Simulation summary

[harmonic transition-state theory on rev-vdW-DF2] H loss from cyclo[C(CH2CH3)CH2CH2CH2CH]* to the surface, giving cyclo[C(CH2CH3)CH2CH2CHCH]* + H*, on Ir(111) (remark: this method missed its lab check on barriers): log10(k_1/s⁻¹), forward step, T = 200 °C = 9.8, log10(k_1/s⁻¹), forward step, T = 300 °C = 10.4, log10(k_1/s⁻¹), forward step, T = 400 °C = 10.8, log10 of the reverse rate constant in s⁻¹ at 300 °C, per site at unit coverages = 5.9, log10 of the reaction probability per incident gas molecule at 300 °C = 0.0
[harmonic transition-state theory on optB88-vdW//rev-vdW-DF2] reaction HI* → H* + I* on N-terminated ε-TaN(10-11) (remark: the same calculation in rev-vdW-DF2 missed its lab check on barriers): log10(k_1/s⁻¹), forward step, T = 200 °C = 10.8, log10(k_1/s⁻¹), forward step, T = 300 °C = 11.1, log10(k_1/s⁻¹), forward step, T = 400 °C = 11.4, log10 of the reverse rate constant in s⁻¹ at 300 °C, per site at unit coverages = -10.4, log10 of the reaction probability per incident gas molecule at 300 °C = 0.0
[harmonic transition-state theory on r2SCAN+rVV10//rev-vdW-DF2] the reaction AlH2Cl* → AlHCl* + H* on Cu(111) (remark: the same calculation in rev-vdW-DF2 missed its lab check on barriers): log10(k_1/s⁻¹), forward step, T = 200 °C = 12.8, log10(k_1/s⁻¹), forward step, T = 300 °C = 12.9, log10(k_1/s⁻¹), forward step, T = 400 °C = 12.9, log10 of the reverse rate constant in s⁻¹ at 300 °C, per site at unit coverages = 11.5, log10 of the reaction probability per incident gas molecule at 300 °C = 0.0
[harmonic transition-state theory on optB88-vdW//rev-vdW-DF2] *BHN(C(CH3)(NCH3))(CH3) → *Me-amd + *BH over Ni(111), Me-amd: N,N'-dimethylacetamidinate (remark: the same calculation in rev-vdW-DF2 missed its lab check on barriers): log10(k_1/s⁻¹), forward step, T = 200 °C = 4.5, log10(k_1/s⁻¹), forward step, T = 300 °C = 6.0, log10(k_1/s⁻¹), forward step, T = 400 °C = 7.1, log10 of the reverse rate constant in s⁻¹ at 300 °C, per site at unit coverages = 9.6
[harmonic transition-state theory on RPBE//rev-vdW-DF2] the reaction SiClF2* → SiF2* + Cl* on Si-terminated C54-TiSi2(111) (remark: the saddle has no imaginary mode on a rigid slab): log10(k_1/s⁻¹), forward step, T = 200 °C = 10.2, log10(k_1/s⁻¹), forward step, T = 300 °C = 10.7, log10(k_1/s⁻¹), forward step, T = 400 °C = 11.0, log10 of the reverse rate constant in s⁻¹ at 300 °C, per site at unit coverages = 12.4
[harmonic transition-state theory on r2SCAN+rVV10//rev-vdW-DF2] reaction of adsorbed NH3 with adsorbed Br to give adsorbed NH2 and adsorbed HBr on Al-terminated γ-TiAl(110) (remark: the same calculation in rev-vdW-DF2 missed its lab check on barriers; a lower minimum lies just before the saddle; the slab's lower magnetic state isn't used): log₁₀(k_1/s⁻¹), forward step, per site with θ = 1 for each adsorbed reactant, T = 200 °C = -3.6, log₁₀(k_1/s⁻¹), forward step, per site with θ = 1 for each adsorbed reactant, T = 300 °C = -0.9, log₁₀(k_1/s⁻¹), forward step, per site with θ = 1 for each adsorbed reactant, T = 400 °C = 1.1
[harmonic transition-state theory on optB88-vdW//rev-vdW-DF2] dissociation of adsorbed CH3C(O)2CHC(CH3)O into adsorbed CH3C(O)2CHC(CH2)O and H on Rh(211) (remark: the same calculation in rev-vdW-DF2 missed its lab check on barriers): log10(k_1/s⁻¹), forward step, T = 200 °C = 9.3, log10(k_1/s⁻¹), forward step, T = 300 °C = 9.9, log10(k_1/s⁻¹), forward step, T = 400 °C = 10.2, log10 of the reverse rate constant in s⁻¹ at 300 °C, per site at unit coverages = 5.9
[harmonic transition-state theory on rev-vdW-DF2] N(CH3)2(a) → CH3NCH2(a) + H(a) on the Si-terminated (10-12) face of NbSi2 (remark: this method missed its lab check on barriers): log10(k_1/s⁻¹), forward step, T = 200 °C = 0.0, log10(k_1/s⁻¹), forward step, T = 300 °C = 2.3, log10(k_1/s⁻¹), forward step, T = 400 °C = 3.9, log10 of the reverse rate constant in s⁻¹ at 300 °C, per site at unit coverages = 3.8
[harmonic transition-state theory on rev-vdW-DF2] elementary step CCHCCHCC* + * → CCHCC* + CHC* on Ru(10-15) (remark: this method missed its lab check on barriers): log10(k_1/s⁻¹), forward step, T = 200 °C = 4.1, log10(k_1/s⁻¹), forward step, T = 300 °C = 5.6, log10(k_1/s⁻¹), forward step, T = 400 °C = 6.8, log10 of the reverse rate constant in s⁻¹ at 300 °C, per site at unit coverages = -0.2
[harmonic transition-state theory on r2SCAN+rVV10//rev-vdW-DF2] breakdown of SiICH2CHCH2 already adsorbed on Co/Si-terminated CoSi(100) into CH2CHCH2* and SiI* (remark: the same calculation in rev-vdW-DF2 missed its lab check on barriers; the slab's lower magnetic state isn't used): log10(k_1/s⁻¹), forward step, T = 200 °C = 2.4, log10(k_1/s⁻¹), forward step, T = 300 °C = 4.2, log10(k_1/s⁻¹), forward step, T = 400 °C = 5.5, log10 of the reverse rate constant in s⁻¹ at 300 °C, per site at unit coverages = 6.0
[harmonic transition-state theory on RPBE//rev-vdW-DF2] elementary step Mo(PF3)3* + * → Mo(PF3)2* + PF3* on Mo(110) (remark: the saddle is mainly another motion than the bond's breaking): log10(k_1/s⁻¹), forward step, T = 200 °C = 11.4, log10(k_1/s⁻¹), forward step, T = 300 °C = 11.7, log10(k_1/s⁻¹), forward step, T = 400 °C = 11.9, log10 of the reverse rate constant in s⁻¹ at 300 °C, per site at unit coverages = 2.5
[harmonic transition-state theory on optB88-vdW//rev-vdW-DF2] SiFN(CH3)2(a) → SiN(CH3)2(a) + F(a) on the Si-terminated (111) face of NiSi2 (remark: the same calculation in rev-vdW-DF2 missed its lab check on barriers): log10(k_1/s⁻¹), forward step, T = 200 °C = 4.5, log10(k_1/s⁻¹), forward step, T = 300 °C = 6.2, log10(k_1/s⁻¹), forward step, T = 400 °C = 7.5, log10 of the reverse rate constant in s⁻¹ at 300 °C, per site at unit coverages = 4.4
[harmonic transition-state theory on rev-vdW-DF2] adsorbed NH3 + adsorbed F → adsorbed NH2 + adsorbed HF on Al-terminated RuAl(100) (remark: this method missed its lab check on barriers; a lower minimum lies just before the saddle): log₁₀(k_1/s⁻¹), forward step, per site with θ = 1 for each adsorbed reactant, T = 200 °C = -5.4, log₁₀(k_1/s⁻¹), forward step, per site with θ = 1 for each adsorbed reactant, T = 300 °C = -2.3, log₁₀(k_1/s⁻¹), forward step, per site with θ = 1 for each adsorbed reactant, T = 400 °C = -0.1
[harmonic transition-state theory on rev-vdW-DF2] reaction SiCl2OC(CH3)(CHC(CH3)(O))* → acac* + SiCl2* on Ni/Si-terminated NiSi(010) (axes b < a < c), acac: acetylacetonate (remark: this method missed its lab check on barriers; the barrier may be too low, as DFT didn't follow the whole path): log10(k_1/s⁻¹), forward step, T = 200 °C = 9.7, log10(k_1/s⁻¹), forward step, T = 300 °C = 10.2, log10(k_1/s⁻¹), forward step, T = 400 °C = 10.5, log10 of the reverse rate constant in s⁻¹ at 300 °C, per site at unit coverages = 4.3
[harmonic transition-state theory on r2SCAN+rVV10//rev-vdW-DF2] elementary step NH2NH* + * → NH2* + NH* on W(110) (remark: the same calculation in rev-vdW-DF2 missed its lab check on barriers): log10(k_1/s⁻¹), forward step, T = 200 °C = 9.6, log10(k_1/s⁻¹), forward step, T = 300 °C = 10.3, log10(k_1/s⁻¹), forward step, T = 400 °C = 10.8, log10 of the reverse rate constant in s⁻¹ at 300 °C, per site at unit coverages = -13.6
[harmonic transition-state theory on rev-vdW-DF2] *Al(N(CH3)2)2(Me-amd) → *Al(N(CH3)2)2 + *Me-amd over NiAl(110) (Al/Ni-terminated), Me-amd: N,N'-dimethylacetamidinate (remark: this method missed its lab check on barriers; the saddle is mainly another motion than the bond's breaking): log10(k_1/s⁻¹), forward step, T = 200 °C = 8.4, log10(k_1/s⁻¹), forward step, T = 300 °C = 9.4, log10(k_1/s⁻¹), forward step, T = 400 °C = 10.1, log10 of the reverse rate constant in s⁻¹ at 300 °C, per site at unit coverages = 7.6, log10 of the reaction probability per incident gas molecule at 300 °C = 0.0